[GGA-PBE] perovskite SmCrO3: D_calc = 7.24 g/cc, formation energy with respect to competing phases = -55 meV/atom; vs observed: density 7.352 g/cm³ (perovskite, from unit-cell volume)
[r²SCAN+D4] Mo3SbTe5 in P-3m1: D_calc = 7.45 g/cc, formation energy with respect to competing phases = 413 meV/atom, Fermi-level density of states = 0.56 per eV per atom
[r²SCAN+rVV10] La2SnTe3 in P21/m: D_calc = 6.81 g/cc, formation energy with respect to competing phases = 53 meV/atom, E_coh per atom = 4.76 eV/atom
[GGA-PBE] Y2Mo3Al in P63/mmc: D_calc = 6.89 g/cc, formation energy with respect to competing phases = 79 meV/atom, E_coh per atom = 5.20 eV/atom, Fermi-level density of states = 1.16 per eV per atom
[r²SCAN] Rb2Pt3S4 in Fddd: D_calc = 6.43 g/cc, formation energy with respect to competing phases = -3 meV/atom, E_coh per atom = 4.23 eV/atom
[r²SCAN] MgCrNb2O6 in R3: D_calc = 5.50 g/cc, E_coh per atom = 6.09 eV/atom
[r²SCAN] Sr4Co2Fe2O11 in R-3m: D_calc = 5.09 g/cc, E_coh per atom = 5.20 eV/atom
[r²SCAN] Ba3CaTa2O9 in P-3m1: D_calc = 7.21 g/cc, formation energy with respect to competing phases = -70 meV/atom, E_coh per atom = 6.66 eV/atom
[r²SCAN+rVV10] CaB2O4 in C2/c: D_calc = 2.76 g/cc, formation energy with respect to competing phases = 29 meV/atom, E_coh per atom = 6.69 eV/atom; vs observed: CaB2O4 (calciborite, Pccn): density 2.88 g/cm³ (measured specific gravity)
[r²SCAN] La5AsTe3 in P63/mcm: D_calc = 6.97 g/cc, E_coh per atom = 4.82 eV/atom, Fermi-level density of states = 0.651 per eV per atom
[r²SCAN+U] LiGe2VO6 in P-1: D_calc = 5.29 g/cc
[r²SCAN] NaCoSnO4 in P3: D_calc = 5.96 g/cc, formation energy with respect to competing phases = 77 meV/atom, E_coh per atom = 4.55 eV/atom
[r²SCAN] CeIrCu in Pnma: D_calc = 11.90 g/cc, formation energy with respect to competing phases = 52 meV/atom, E_coh per atom = 5.52 eV/atom, Fermi-level density of states = 1.02 per eV per atom
[r²SCAN+U] Ba3Ni2OsO9 in R3m: D_calc = 7.03 g/cc, formation energy with respect to competing phases = 32 meV/atom, Fermi-level density of states = 0.14 per eV per atom
[r²SCAN] Li8Sn in I4/mmm: D_calc = 1.65 g/cc, E_coh per atom = 1.94 eV/atom, Fermi-level density of states = 0.30 per eV per atom
[r²SCAN] Hf2Ni3Si4 in Cmce: D_calc = 8.98 g/cc, formation energy with respect to competing phases = -7 meV/atom, E_coh per atom = 5.80 eV/atom, Fermi-level density of states = 0.33 per eV per atom